Simulation summary

According to HSE, Mg on Ga's site next to O on P's site in zinc-blende GaP (F-43m) (charge -1, spin 1/2, about Cs symmetry, nucleus: P with 4 Ga at 2.36 to 2.38 Å, 2.38 Å from the atom with the most spin) (remark: the isotropic part lacks core polarization) has a smallest-magnitude principal value of the ³¹P hyperfine tensor of 46.3 MHz, a ³¹P A-tensor principal component of second-largest magnitude of 49.4 MHz and a strongest principal phosphorus-31 hyperfine coupling of 80.8 MHz.